First-principles data

## Cu$_{4}$SnP$_{10}$ (space group R3m)
r²SCAN, harmonic results
lowest zone-centre optical mode frequency calculated with r2SCAN (negative if imaginary): 68 cm-1
max. phonon frequency at q = 0 (r2SCAN, without NAC): 494 cm-1
minimum r2SCAN phonon frequency at cell-doubling zone-boundary points (negative if imaginary): 47 cm-1
largest imaginary phonon frequency (r2SCAN, given as negative, 0 if none): 0 cm-1
ω$_{max}$ (r2SCAN): 504 cm-1
⟨ω$_{ph}$⟩ (r2SCAN): 267 cm-1

## YB$_{3}$O$_{6}$ (space group C2/c)
derived from HSE06, and from the study of self-trapping (r²SCAN+rVV10, with the carrier's self-interaction removed), with any spin-orbit correction results
calculated band gap (including any spin-orbit correction) minus the self-trapped hole level depth: 5.26 eV

## Ba$_{3}$Au$_{4}$Sb$_{4}$ (space group Immm), (100) slab
r²SCAN+rVV10 results
E$_{surf}$: 0.7 J m-2

## ZrMoO$_{4}$ (space group I4$_{1}$/amd)
r²SCAN+rVV10 results
atomic volume: 10 Å3/atom

## Zr5Si2As2 (space group Cmce), (100) surface
r²SCAN results
remark: on (100), next to Zr
dissociative chemisorption energy of NH$_{3}$ with fragments on neighbouring sites at the r²SCAN level: -1.36 eV

## Co$_{3}$Rh (space group P$\bar{6}$m2)
r²SCAN results
crystallographic density D$_{x}$: 9.93 g/cc
formation energy ΔE$_{cp}$ relative to the most competing phases: 67 meV/atom
energy of cohesion: 4.85 eV/atom
density of states at the Fermi level: 0.78 per eV per atom

## claudetite (As$_{2}$O$_{3}$) (space group P2$_{1}$/c)
r²SCAN+rVV10 results
energy of exfoliation: 18.9 meV/Å²

## In17Sn12 (space group I-43m)
r²SCAN results
crystallographic density D$_{x}$: 7.01 g/cc
energy of cohesion: 2.64 eV/atom
density of states at the Fermi level: 0.47 per eV per atom

## Mg$_{2}$(BO$_{3}$)F (space group Pnma)
HSE results
calculated lowest direct bandgap: 6.62 eV

## Sr$_{2}$La$_{2}$O$_{5}$ (space group R$\bar{3}$m)
r²SCAN results
remark: without LO-TO splitting
highest phonon wavenumber at q = 0 (without LO–TO splitting): 481 cm-1

## B-type Dy$_{2}$O$_{3}$, phosphorus interstitial defect (P$_{\mathrm{i}}$)
r²SCAN results
remark: with the framework broken
P binding energy (one added atom): -4.11 eV

## Sc$_{2}$Co$_{21}$B$_{6}$ (space group Fm$\bar{3}$m)
r²SCAN results
maximum atomic magnetic moment μ$_{max}$: 2.13 μB
J$_{s}$: 1.16 T
magnitude of the spin polarization at the Fermi level: 57 %
min(E$_{non}$-FM) − E$_{FM}$: 25 meV per magnetic atom